Formula & Space group & Method & Remark & Enthalpy of mixing ΔH$_{mix}$ from the I4/mmm end members V$_{3}$Ag$_{2}$ and Hf$_{3}$Ag$_{2}$ [meV per atom] \\
\hline
orthorhombic HfV$_{2}$Ag$_{2}$ & Cmcm & DFT-r2SCAN & doubtful: the cell and its end members may not have kept one structure & 15.03 \\